Calculated properties

At the DFT-PBEsol level, RuO2 (space group P4_2/mnm, tetragonal) shows a lattice parameter a of 4.466 Å, a lattice constant c of 3.092 Å, a density of 7.167 g cm⁻³, an average nearest-neighbor distance of 1.933 Å, a shortest bond length from Ru to its first coordination sphere of 1.933 Å and a distance from Ru to its farthest first-shell neighbor of 1.972 Å. When RuO2 (P42/mnm) is measured, a = 4.52, c = 3.12 Å (C4 (rutile) type) and the density is 7 g/cm³.